NiP₂Sm₂ (P6₃/mmc); r2SCAN meta-GGA; energy of formation -1.49 eV/atom
beta-LaSc3(BO3)4 (R32); HSE06 hybrid DFT; energy of formation -3.20 eV/atom
IrSbSe₄ (C2/m); r²SCAN+rVV10; energy of formation -0.36 eV/atom
quaternary Heusler CoMnNiSn; r2SCAN meta-GGA; energy of formation -0.22 eV/atom
Ba₂Ni₅Si₄ (C2/m); r2SCAN meta-GGA; energy of formation -0.55 eV/atom
CaGe₂Pt₂U (Pmn2₁); r2SCAN meta-GGA; energy of formation -0.93 eV/atom
CrO₄Tm (I4₁/amd); r²SCAN+U; energy of formation -2.83 eV/atom
fluorite CdF₂; rev-vdW-DF2; energy of formation -2.27 eV/atom; vs observed: formation enthalpy = -700.4 kJ/mol, or -2.42 eV/atom (298 K, fluorine bomb calorimetry)
CaMg2Ga2N4 (Cm); r²SCANh; energy of formation -0.84 eV/atom
CaIn₇ (Fm-3m); r²SCAN+rVV10; energy of formation -0.20 eV/atom
Ag₂Zr (I4/mmm); r2SCAN meta-GGA; energy of formation -0.05 eV/atom
O₆SrW₂ (C2/m); r²SCANh; energy of formation -2.54 eV/atom
antiperovskite InNPr₃; r2SCAN meta-GGA; energy of formation -0.99 eV/atom
AsInTe₃ (R3m); r2SCAN meta-GGA; energy of formation -0.17 eV/atom
GaO₃Sc (Pna2₁); r2SCAN meta-GGA; energy of formation -2.95 eV/atom
Bi₃O₇Sb (Cmcm); r2SCAN meta-GGA; energy of formation -1.38 eV/atom
Au₇Cu₃ (P4/mmm); r2SCAN meta-GGA; energy of formation -0.04 eV/atom
yavapaiite-type BaO₈P₂Ti; r2SCAN meta-GGA; energy of formation -2.97 eV/atom
Ni₂SiSr (Pmmn); r²SCAN+rVV10; energy of formation -0.50 eV/atom
KSc(CO3)2 (R-3); r2SCAN meta-GGA; energy of formation -2.27 eV/atom
CdF₈Sb₂ (C2/c); optB86b-vdW; energy of formation -2.34 eV/atom
La2O (P4/mmm); r2SCAN meta-GGA; energy of formation -2.01 eV/atom
Pb2YSbO6 (C2/c); r2SCAN meta-GGA; energy of formation -2.07 eV/atom
B₂O₆ScTm (R-3); HSE06 hybrid DFT; energy of formation -3.22 eV/atom
Rh₄Si₃Sr (P2₁/m); r2SCAN meta-GGA; energy of formation -0.83 eV/atom
MgBeTe2 (I-42d); PBE0; energy of formation -0.74 eV/atom
V6O13 (Fmmm); r2SCAN meta-GGA; energy of formation -2.58 eV/atom; vs observed: V6O13 (C2/m): formation enthalpy = -4440.5 kJ/mol (298 K)
Cs₂GaLi₃O₄ (Ibam); r2SCAN meta-GGA; energy of formation -1.92 eV/atom
As₂Mo₃O₁₂ (P2₁/c); HSE06 hybrid DFT; energy of formation -1.62 eV/atom
BiHg₂La (P4/mmm); r2SCAN meta-GGA; energy of formation -0.60 eV/atom
C15 HfNi₂ (Fd-3m); r2SCAN meta-GGA; energy of formation -0.47 eV/atom
Nb₅Se₄ (I4/m); r2SCAN meta-GGA; energy of formation -0.80 eV/atom